## uncoated rutile-phase TiO2(110), ordered monolayer of the phosphonic acid C11H25O3P (R-PO(OH)2 → RPO3H* + H*, R = undecyl, H* on a surface anion)
rev-vdW-DF2 results
remark: this kind of calculation missed its lab check; sensitive to the slab's thickness; at one density or more, not every molecule is bonded to the surface; at one density or more, protons moved, so the layer isn't quite the equation's product
packing density with the lowest energy per molecule among 2.61, 3.49 and 5.23: 2.61 molecules/nm²

## bare ZrN(100), ordered monolayer of the amine C6H7N (R-NH2 → RNH2*, R = phenyl)
r2SCAN+rVV10 on rev-vdW-DF2 geometries results
remark: this kind of calculation missed its lab check
packing density with the lowest energy per molecule among 3.18, 3.82 and 4.77: 3.18 molecules/nm²

## pristine Ta(110), ordered monolayer of the alkyne C14H26 (R-C≡CH → RCC* + ½ H2, R = dodecyl)
r2SCAN+rVV10 on rev-vdW-DF2 geometries results
remark: this kind of calculation missed its lab check
packing density with the lowest energy per molecule among 3.72, 4.35 and 5.21: 3.72 molecules/nm²

## pristine GaN(10-10), ordered monolayer of the amine C8H19N (R-NH2 → RNH2*, R = octyl)
r2SCAN+rVV10 on rev-vdW-DF2 geometries results
remark: this kind of calculation missed its lab check; at one density or more, protons moved, so the layer isn't quite the equation's product
packing density with the lowest energy per molecule among 2.43, 3.04 and 4.06: 3.04 molecules/nm²

## pristine Re(0001), ordered monolayer of the amine C6H7N (R-NH2 → RNH2*, R = phenyl)
BEEF-vdW on rev-vdW-DF2 geometries results
remark: this kind of calculation missed its lab check; at one density or more, not every molecule is bonded to the surface; at one density or more, a ring has leant over, and binds through its carbons
packing density with the lowest energy per molecule among 3.81, 4.36 and 5.08: 4.36 molecules/nm²

## unpassivated (0001) face of hexagonal La2O3, ordered monolayer of the thiol C18H38S (R-SH → RS* + H*, R = octadecyl, H* on a surface anion)
BEEF-vdW on rev-vdW-DF2 geometries results
remark: this kind of calculation missed its lab check; at one density or more, includes a rearrangement of the surface
packing density with the lowest energy per molecule among 2.99, 3.74 and 4.99: 3.74 molecules/nm²

## bare β-Ga2O3(010), ordered monolayer of the alcohol C18H38O (R-OH → RO* + H*, R = octadecyl, H* on a surface anion)
optB88-vdW on rev-vdW-DF2 geometries results
remark: this kind of calculation missed its lab check; at one density or more, includes a rearrangement of the surface
packing density with the lowest energy per molecule among 1.46, 2.91 and 4.37: 1.46 molecules/nm²

## uncoated rutile-phase GeO2(110), ordered monolayer of the alcohol C12H26O (R-OH → RO* + H*, R = dodecyl, H* on a surface anion)
r2SCAN+rVV10 on rev-vdW-DF2 geometries results
remark: this kind of calculation missed its lab check; sensitive to the slab's thickness; at one density or more, protons moved, so the layer isn't quite the equation's product
packing density with the lowest energy per molecule among 2.8, 3.74 and 4.2: 2.80 molecules/nm²